Computed values

According to PBEsol, monoclinic Ge4SnSiN8 (space group Pm) has a CBM effective mass of 0.27 m_0. At the PBE level, ZrSnSe4 (space group I-4) shows a CBM effective mass of 0.68 m_0. At the r²SCAN level, a sheet of monoclinic AsPTe3 (space group C2/m) (1L) shows a CBM effective mass of 0.13 m_0. At the LDA level, a sheet of monoclinic ordered Sn0.5Ge0.5S2 (space group P2/m) (1L) (remark: doubtful) shows a CBM effective mass of 0.41 m_0.